First-principles data

[hybrid DFT (HSE06)] F-decorated V_N near the interface between Al2O3 and Al0.25Ga0.75N(0001), Al2O3/Al0.25Ga0.75N interface 1, gallium-polar (0001) orientation of the Al0.25Ga0.75N, 1.5 Å into the Al0.25Ga0.75N (remark: one site in one model; the defect moves or rebonds away from this site; not checked against measurements): binding energy (positive if bound) relative to interstitial F 5.1 Å into the Al0.25Ga0.75N (Fermi level at mid-gap of Al0.25Ga0.75N) = 3.65 eV, binding energy (positive if bound) relative to interstitial F 5.1 Å into the Al0.25Ga0.75N (Fermi level at the CBM of Al0.25Ga0.75N) = 2.38 eV